According to the study of a defect (r2SCAN, against HSE06's band edges, with one trapped carrier's self-interaction removed), a magnesium substitutional on bismuth in Bi2Ge3O9 (space group P6_3/m) has an energy of formation of the defect with the Fermi energy at the gap centre, in the growth limit that favours it of 1.36 eV and an E_form (lowest-energy defect site, midgap E_F, growth conditions favouring the defect) of 1.36 eV.
At the the study of a defect (r2SCAN, against HSE06's band edges) level, Zn on Sn's site in Sn5W8O22 (space group P63/m) shows an energy of formation of the defect with the Fermi energy at the gap centre, in the growth limit that favours it of 0.70 eV.
At the the study of a defect (r2SCAN, against HSE06's band edges) level, a copper interstitial in calcium magnesium copper phosphide (Ca3Mg2Cu2P4) (space group P-3m1) shows an energy of formation of the defect with the Fermi energy at the gap centre, in the growth limit that favours it of 1.83 eV and an interstitial formation energy at mid-gap (elemental reference) of 1.83 eV.
At the the study of a defect (r2SCAN+rVV10, against HSE06's band edges) level, Sb on Se's site in MgZnSe2 (space group Pmn21) shows an energy of formation of the defect with the Fermi energy at the gap centre, in the growth limit that favours it of 1.29 eV and an E_form (lowest-energy defect site, midgap E_F, growth conditions favouring the defect) of 1.29 eV.
According to the study of a defect (r2SCAN, against HSE06's band edges), Cd on Ge's site in Be2Ge2As3P (space group C2) has an energy of formation of the defect with the Fermi energy at the gap centre, in the growth limit that favours it of 1.35 eV and an E_form (lowest-energy defect site, midgap E_F, growth conditions favouring the defect) of 1.35 eV.
According to the study of a defect (r2SCAN, against HSE06's band edges), a germanium substitutional on arsenic in zincblende gallium monoarsenide has an energy of formation of the defect with the Fermi energy at the gap centre, in the growth limit that favours it of 0.13 eV.
According to the study of a defect (r2SCAN, against HSE06's band edges, with one trapped carrier's self-interaction removed), P on S's site in Er2ZnS4 (space group Pnma) has an energy of formation of the defect with the Fermi energy at the gap centre, in the growth limit that favours it of 1.33 eV.
According to the study of a defect (r2SCAN, against HSE06's band edges), an interstitial magnesium atom in A-type lanthanum(III) oxide has an energy of formation of the defect with the Fermi energy at the gap centre, in the growth limit that favours it of 0.43 eV and an interstitial formation energy at mid-gap (elemental reference) of 0.36 eV.